Computed values

Formula & Case & Theory & Remark & ¹⁷O quadrupole coupling constant (C_Q) [MHz] \\
\hline
amorphous InGaZnO$_{4}$ & O atom (bonded to 1 In and 3 Ga; to 1 In and 2 Ga without the defect; 3.19 Å from the defect) at interstitial H (charge +1; as a hydroxyl; nearest metals Zn at 2.2 Å, Zn at 2.4 Å, In at 2.5 Å, Ga at 2.7 Å and Ga at 2.8 Å) & HSE06 on r²SCAN geometries & such values missed their lab check; a learned potential made the glass; the sign means little, as η is near 1 & 2.82 \\